Simulation summary

## MgBa$_2$Li$_6$ (110) surface in No. 12
r²SCAN+rVV10 results
workfunction: 2.46 eV